crystal, space group, method, 3d-projected local density of states at the Fermi level per eV per calcium atom, 5d-projected local density of states at the Fermi level per eV per gold atom, 4s-projected local density of states at the Fermi level per eV per gallium atom, 4p-projected local density of states at the Fermi level per eV per gallium atom, 3p-projected local density of states at the Fermi level per eV per aluminum atom
ordered CaAuGa0.5Al1.5, No. 8, r2SCAN, 0.31, 0.049, 0.029, 0.30, 0.27